[DFT-r2SCAN] amorphous InGaZnO4 (cooled at 3 K/ps), O atom (bonded to 2 Ga and 2 Zn; 3.20 Å from the defect) at an O vacancy (charge 0; the missing O was bonded to 2 In, 1 Ga and 1 Zn; nearest metals Zn at 1.5 Å, In at 1.9 Å, Ga at 2.1 Å, In at 3.0 Å and Ga at 3.6 Å) (remark: such values missed their lab check; a learned potential made the glass; includes a lasting rearrangement of the glass): quadrupole coupling C_Q of ¹⁷O = 3.16 MHz, field-gradient asymmetry η = 0.89